With r2SCAN+U, we obtain for tetragonal AlCrO6Sb (space group P4_2nm) a bulk modulus of 235 GPa.